monoclinic ZrO2 (space group P21/c), Sc on Zr's site, charge +1, spin 1, about C1 symmetry, nucleus: Zr with 7 O at 2.06 to 2.25 Å, 2.19 Å from the atom with the most spin by DD-PBE0 on HSE06 geometries (remark: a lower, rearranged state exists; the isotropic part lacks core polarization) => axial ⁹¹Zr hyperfine coupling b (A∥ = a + 2b) 0.29 MHz